delta-Al3Pd2 (0001), Al termination above Pd
functional: r2SCAN meta-GGA
surface energy: 1.60 J/m²

Li3SmSb2 [P-3m1], magnesium substituting for samarium
functional: HSE06 hybrid DFT
remark: 4f levels left out
transition level above valence band (0/-1): 0.00 eV
transition level below conduction band (0/-1): 0.07 eV